Simulation summary

1. Ti4AlAg3 (I4/mmm): LDA (VWN) (remark: doubtful: it includes the strain energy of another functional's geometry) energy of mixing from TiAl and TiAg in the P4/mmm structure -2.008 meV/atom